DFT results

Task: estimate the HSE06 ΔSCF on r2SCAN+rVV10 geometries result for an F atom (bonded to C of the surface) of reacted F2 (split into CH3F (with CH3 from the slab, with no bond to the surface) and F (on Si)) on α-cristobalite SiO2(101) with 4.9 Si-CH3 per nm² (coverage 0.61 per nm²) (remark: its lab check passed, but had no case like this; other products may be lower).
Answer: binding energy E<sub>b</sub> of the fluorine 1s level with respect to the vacuum level of the surface without adsorbates (calibrated to one measured line) 691.41 eV

Task: estimate the HSE06 ΔSCF on r2SCAN+rVV10 geometries result for a surface F atom (bonded to 2 Hf; 0.4 Å below the adsorbate-free surface's top heavy atom; one of 2 alike) beside intact adsorbed SiMe3Cl on fluorinated (-111) face of monoclinic-phase HfO<sub>2</sub> carrying 18.3 fluorine atoms per square nanometer (coverage 0.76 × 10¹⁴ cm⁻²) (remark: its lab check passed, but had no case like this; the surface is metastable, as it has a lower form; a bond of the surface opens).
Answer: binding energy E<sub>b</sub> of the fluorine 1s level with respect to the vacuum level of the surface without adsorbates (calibrated to one measured line) 692.17 eV

Q: What does HSE06 ΔSCF on r2SCAN+rVV10 geometries give for an F atom (bonded to Al of the surface) of reacted SiF4 (split into F3Si (on Al, F and O) and F (on Al)) on amorphous Al2O3 with 7.2 F per nm² (coverage 0.90 per nm²) (remark: its lab check passed, but had no case like this; one small patch, and a learned potential made the glass; the surface is metastable, as it has a lower form; other products may be lower)?
A: The binding energy E<sub>b</sub> of the fluorine 1s level with respect to the vacuum level of the surface without adsorbates (calibrated to one measured line) is 691.07 eV.

Q: What does RPBE ΔSCF on r2SCAN+rVV10 geometries give for an F atom (in F3S; bonded to S; one of 3 alike) of reacted SF6 (split into F3S (on Ru) and 3 × F (on Ru)) on pristine Ru(0001) (coverage 0.99 × 10¹⁴ cm⁻²) (remark: its lab check passed, but had no case like this; other products may be lower)?
A: The F 1s BE (vs. E<sub>F</sub>, one-point calibration to experiment) is 685.99 eV.

Task: estimate the r2SCAN ΔSCF on HSE06 geometries result for an added F atom (bonded to 1 Si at 1.58 Å; 2.7 Å into the amorphous SiO2 from the interface) at a Si dangling bond (backed by three O) with added F (charge 0; 2.9 Å into the amorphous SiO2 from the interface) in a stack of SiO<sub>2</sub>/Si(001) stack (remark: atoms' shifts narrowly missed their lab check; one small model of the interface).
Answer: F 1s binding energy relative to the Si valence band maximum, calibrated to one experimental peak 686.99 eV

Task: estimate the HSE06 ΔSCF on r2SCAN+rVV10 geometries result for an F atom (in HF, which has no bond to the surface; bonded to H; donating an H bond to O) of reacted F2 (split into HF (with H from the slab, with no bond to the surface) and F (on N)) on (0001) face of beta-Si<sub>3</sub>N<sub>4</sub> bearing 6.0 OH and 6.0 NH species per square nanometre (coverage 0.67 × 10¹⁴ cm⁻²) (remark: its lab check passed, but had no case like this; the surface is metastable, as it has a lower form; other products may be lower).
Answer: binding energy E<sub>b</sub> of the fluorine 1s level with respect to the vacuum level of the surface without adsorbates (calibrated to one measured line) 691.67 eV

Task: estimate the PBEsol ΔSCF on r2SCAN+rVV10 geometries result for an F atom (in F3S; bonded to S; F-S 1.59 Å; one of 2 alike) of reacted SF6 (split into F3S (on Si) and 3 × F (on Ti)) on clean C54 TiSi<sub>2</sub>(001) surface (coverage 0.64 × 10¹⁴ cm⁻²) (remark: its lab check passed, but had no case like this; the thin slab distorts; the surface is metastable, as it has a lower form; other products may be lower).
Answer: F 1s BE (vs. E<sub>F</sub>, one-point calibration to experiment) 686.32 eV

Q: What does RPBE ΔSCF on r2SCAN+rVV10 geometries give for an F atom (in CF; bonded to C) of reacted CF3 (split into CF (on Ru) and 2 × F (on Al and Ru)) on clean (110)-oriented RuAl surface (coverage 1.00 × 10¹⁴ cm⁻²) (remark: its lab check passed, but had no case like this; other products may be lower)?
A: The F 1s BE (vs. E<sub>F</sub>, one-point calibration to experiment) is 687.74 eV.